Sc in place of one Ni atom 5.0 Å below the Ni/Si-terminated NiSi(010) surface, axes b < a < c
functional: rev-vdW-DF2
z(Sc) − z(top atoms of clean surface): -4.84 Å
off-site displacement of Sc: 0.32 Å
distance between Sc and the closest Si atom: 2.52 Å
distance between Sc and the closest Ni atom: 2.61 Å
Bader effective charge of Sc: 1.26 e
Δr_max (host atoms): 0.42 Å